Calculated properties

compound  space group  functional  bulk modulus K [GPa]
CdZn4Se4S  Imm2, no. 44  r2SCAN  64
Tl2HgCl8  C2/m, no. 12  r²SCAN+rVV10  16
Fe3Co4Si  R-3m, no. 166  r2SCAN  207
Sr2CdIn3  Cm, no. 8  r²SCAN+rVV10  42
MnGeO4  I41md  r²SCAN+U  250
LaRhGeO  P4/nmm, no. 129  r2SCAN  94
Ca3Ga2O6  P21/c, no. 14  PBEsol  84
LiMnW2O8  C2/c, no. 15  r²SCAN+U  122